Compound, Space group, Case, Method, Remark, Result
K4Na2AsBi, P-6m2, "Sn substituting for Bi, 1 in 4", r2SCAN, -, "a-axis lattice constant 5.519 angstrom; cell length c 10.94 angstrom; ⟨dNN⟩ (dopant site, 3-fold coordination) 3.205 angstrom; change in average atomic volume 0.624 %"
Fe3Co4Ge2, P-3m1, -, PET-OMat-S (machine-learned potential), -, C44 66.19 GPa; polycrystalline Poisson's ratio ν (Hill average) 0.310; longitudinal sound speed in the polycrystalline material 5.566 km s⁻¹; vt (polycrystal) 2.922 km s⁻¹; Debye temperature derived from elastic moduli 428.6 K
EuTiO3Cl, -, "(100) film, about 9 Å thick, with Se for the outermost O", HSE06, -, maximum spin magnetic moment on a single atom 6.091 μ_B
Hf2TiVO8, Pmmm, "neutral vanadium antisite on the Hf site (site 2 of 2), 36-atom cell", N12-SX, -, computed energy of the lowest unoccupied state relative to the highest occupied state 2.025 eV; net magnetic moment of the simulation cell (spin only) 4 μ_B; maximum spin magnetic moment on a single atom 0.982 μ_B
SrTaIr2Al, I-4m2, "(100) face, 8.4 Å film", PBEsol, -, electron work function 3.7 eV
VCoPt14, P4/mmm, -, PBEsol+DMFT, -, largest long-lived d-shell local moment in the paramagnetic state 1.649 μ_B; maximum short-time (τ = 0) d-shell moment 1.911 μ_B
LaFe4Cu3O12, Im-3, "neutral Fe vacancy, 40-atom cell", r2SCAN, "doubtful: the cells may differ in a second way, such as a distortion that only some of them made, so their differences needn't come from the stated change", D(E) averaged from about 0.4 eV below to about 0.4 eV above EF 0.209 states/eV per atom; degree of spin polarisation around EF -37.34 %; net magnetic moment of the simulation cell (spin only) 20.26 μ_B; maximum spin magnetic moment on a single atom 3.832 μ_B
Y2TaPd9, P4/mmm, "neutral B at an interstitial site, 24-atom cell, from the pure elements", WC, doubtful: it includes the strain energy of another functional's geometry, formation enthalpy 0.1 eV
rock-salt NdP, -, -, PBEsol+D3, -, net magnetization 1.5 μB per atom
Mg2Au3Ag4, C2/m, "(001) face, 8.1 Å film", r2SCAN, -, surface energy γ 1.1 J/m^2
SnSb3Te6, Cm, -, r²SCAN+D3(BJ), -, a-axis lattice constant 20.76 angstrom; b-axis lattice constant 4.244 angstrom; cell length c 7.386 angstrom; volumetric mass density 6.424 g/cm^3; mean nearest-neighbour (NN) spacing 3.007 angstrom; β angle of the conventional unit cell 96.98 degrees
TiV2Ir, Ama2, "(110) surface, 5.9 Å film", vdW-DF-C09, -, electron work function 3.6 eV